DFT results

Formula & Symmetry & Functional & Result \\
\hline
Ba$_7$Co$_2$O$_{10}$ & Cmce, no. 64 & r2SCAN & largest atomic moment 2.59 μB; magnetisation 0.00 T \\
Li$_4$O$_8$V$_3$ & R-3m, no. 166 & r2SCAN+U & largest atomic moment 0.81 μB; magnetisation 0.00 T; lead of parallel spins over the best other order -1 meV per magnetic atom \\